Computed values

PW91 predicts that PtZn3Se3Te [P4/mmm] (remark: doubtful: it includes the strain energy of another functional's geometry) has an E_form of -0.27 eV per atom.
PBEsol predicts that ZnIrP2 [R3m] has an E_form of -0.10 eV per atom.
SCAN predicts that Ta2Nb2CN3 [P-6m2] (remark: doubtful: it includes the strain energy of another functional's geometry) has an E_form of -0.92 eV per atom.
PBE gives hexagonal TiMo3S8 [P-6m2, no. 187] (remark: doubtful: it includes the strain energy of another functional's geometry) an E_form of -0.98 eV per atom.
PET-OMat-S (machine-learned potential) predicts that trigonal Cd3Se2Te [P3m1, no. 156] (P3m1 order with 17% unlike pairs) has an E_form of -0.56 eV per atom.
PBEsol gives orthorhombic MnHg2Pb2 [Fmmm, no. 69] an E_form of 0.22 eV per atom.
PBEsol predicts that CdMg6Se3Te4 [R3m] has an E_form of -0.90 eV per atom.
SevenNet-l3i5 (machine-learned potential) predicts that trigonal Ti3Mo3C4Si2 [P3m1, no. 156] has an E_form of -0.54 eV per atom.
PBEsol predicts that Hf2ZrCAs [R3m] has an E_form of -0.68 eV per atom.
PBEsol predicts that In2GaAlO6 [R3] has an E_form of -2.07 eV per atom.
PBEsol predicts that trigonal Cd4Mg2SeS5 [P3m1, no. 156] has an E_form of -0.88 eV per atom.
PBE predicts that Pb3MgSe4 [R-3m] has an E_form of -0.71 eV per atom.
WC gives rhombohedral InGaNAs [R3m, no. 160] an E_form of -0.18 eV per atom.
AM05 predicts that orthorhombic AuCuMg2Si2 [F222, no. 22] (remark: doubtful: it includes the strain energy of another functional's geometry) has an E_form of -0.03 eV per atom.
MACE-MPA-0 (machine-learned potential) predicts that tetragonal ZnSc2GeO6 [I4/m, no. 87] has an E_form of -2.36 eV per atom.
rev-vdW-DF2 gives monoclinic WSn2Se6 [C2/m, no. 12] an E_form of -0.28 eV per atom.
PBEsol predicts that rhombohedral Cd2In3AlO8 [R-3m, no. 166] has an E_form of -1.76 eV per atom.
PBEsol gives monoclinic Hf2Zr3O10 [C2/m, no. 12] (remark: doubtful: it includes the strain energy of another functional's geometry) an E_form of -3.62 eV per atom.
PBE predicts that orthorhombic Sn3MgO4 [Amm2, no. 38] (remark: doubtful: it includes the strain energy of another functional's geometry) has an E_form of -1.55 eV per atom.
r²SCAN+SOC predicts that orthorhombic LiCuAsCl [Pmmn, no. 59] (remark: doubtful: it includes the strain energy of another functional's geometry) has an E_form of -0.81 eV per atom.
PBE gives hexagonal SnSiC2 [P63mc, no. 186] an E_form of 0.40 eV per atom.
LDA gives cubic BaLaZr2O6 [Fm-3m, no. 225] an E_form of -3.53 eV per atom.
LDA gives monoclinic MgSb2 [P21/m, no. 11] an E_form of -0.11 eV per atom.
PBE+D3(BJ) gives tetragonal In4P2AsSb [P-42m, no. 111] an E_form of -0.12 eV per atom.